Calculations on the (10-10) facet of Sc$_3$CoIn (P6$_3$/mmc) (11.8 Å slab) with r2SCAN yield a surface energy γ of 1.00 J/m².
Calculations on the (100) facet of Mg$_8$Bi (I4/mmm) (19.4 Å slab) with HSE06 (remark: doubtful: it includes the strain energy of another functional's geometry) yield a surface energy γ of 0.71 J/m².
Calculations on the (11-20) facet of Co$_2$PtNiCu$_4$ (P3m1) (3.8 Å slab) with HSE06 (remark: doubtful: it includes the strain energy of another functional's geometry) yield a surface energy γ of 1.60 J/m².
Calculations on the (010) surface of CsKC2 (Pnma) (11.7 Å film) with r2SCAN yield a surface energy γ of 0.29 J/m².
With PBEsol+D3(BJ), we obtain for the (010) facet of InGaP$_2$ (Cm) (10.0 Å slab) (remark: doubtful: it includes the strain energy of another functional's geometry) a surface energy γ of 1.02 J/m².
With BEEF-vdW, we obtain for the (11-20) facet of Sb$_4$Te$_3$ (R-3m) (4.3 Å slab) a surface energy γ of 0.31 J/m².
Calculations on the (100) surface of ScZnSn (Pnma) (13.3 Å film) with PBEsol yield a surface energy γ of 1.35 J/m².
With HSE06, we obtain for the (110) facet of LiCdBO$_3$ (P-1) (13.1 Å slab) a surface energy γ of 0.94 J/m².